Simulation summary

formula & space group & method & remark & bulk modulus [GPa] \\
\hline
ScPOTeSe2 & #1 & SevenNet-l3i5 (machine-learned potential) & - & 20 \\
VNi & #10 & GGA-PBEsol & - & 227 \\
SnGe9 & #160 & MACE-MPA-0 (machine-learned potential) & - & 69 \\
In2PbBr6 & #146 & LDA & - & 11 \\
Pd3Pt5Ag & #44 & SevenNet-l3i5 (machine-learned potential) & - & 196 \\
Sn2In2Te5 & #164 & rVV10 & - & 35 \\
YBiO2I2 & #99 & rVV10 & - & 37 \\
B4Al2N3P3 & #21 & MACE-MPA-0 (machine-learned potential) & doubtful: it relaxed to a cell whose proportions differ from the given one's by over 8% & 141 \\
TaNbW2 & #44 & GGA-PBEsol & - & 254 \\
GeHf2Te3 & P-3m1 & HSE & - & 43 \\
Sc5Al3N8 & #99 & GGA-PBEsol & - & 220 \\
LaHf2CoIr & #63 & GGA-PBEsol & - & 127 \\